Crystal & Method & Remark & lg(k$_{f}$/s⁻¹) at 200 °C, site-normalised, unit coverages & lg(k$_{f}$/s⁻¹) at 300 °C, site-normalised, unit coverages & lg(k$_{f}$/s⁻¹) at 400 °C, site-normalised, unit coverages & log10(k$_{rev}$/s⁻¹) at 300 °C, per site at unit coverages \\
\hline
CHCHCH* + O* -> CHCHC* + OH* on Rh (100) & harmonic transition-state theory on optB88-vdW//rev-vdW-DF2 & the same calculation in rev-vdW-DF2 missed its lab check on barriers & 4.6 & 6.0 & 6.9 & 8.6 \\